Computed values

Q: What does HSE give for a near-interface V_N in a pseudomorphic Al0.5Ga0.5N/GaN(0001) heterostructure (in Al0.5Ga0.5N, 4.1 Å from interface 2 (GaN (000-1), N face, against Al0.5Ga0.5N), 2 Al + 2 Ga first neighbours) (remark: one site in one model; this method missed its lab check)?
A: The isotropic 69Ga hyperfine splitting constant of the atom bearing the most spin density, in the 0 charge state is 1916.2 MHz.

Task: estimate the HSE result for missing N atom near the interface of a HfO2 film on GaN(0001) (0.9 Å into the GaN from interface 2 (N-face (000-1) GaN against HfO2), site bonded to 3 Ga + 1 Hf) (remark: one site in one model; this method missed its lab check).
Answer: isotropic 69Ga hyperfine splitting constant of the atom bearing the most spin density, in the 0 charge state 1056.4 MHz

Task: estimate the HSE result for missing As atom near the interface of a HfO2 film on GaAs(110) (at 3.1 Å into GaAs off interface 1, the GaAs (110) upper face bordering HfO2, with bonds to 4 Ga) (remark: one site in one model; the defect moves or rebonds away from this site; this method missed its lab check).
Answer: isotropic 69Ga hyperfine splitting constant of the atom bearing the most spin density, in the 0 charge state 2264.4 MHz

Task: estimate the HSE result for an As vacancy near the interface of pseudomorphic In0.5Ga0.5P on GaAs(001) (2.1 Å into the GaAs from interface 1, at a site bonded to 4 Ga) (remark: one site in one model; this method missed its lab check).
Answer: isotropic 69Ga hyperfine splitting constant of the atom bearing the most spin density, in the -2 charge state 827.3 MHz

Q: What does HSE give for V_As with 2 F added near the interface of Al2O3 on Ga-terminated GaAs(001) (1.7 Å beneath interface 1 in GaAs, upper cation-terminated (001) GaAs–Al2O3 interface) (remark: one site in one model; this method missed its lab check)?
A: The isotropic 69Ga hyperfine splitting constant of the atom bearing the most spin density, in the 0 charge state is 2287.8 MHz.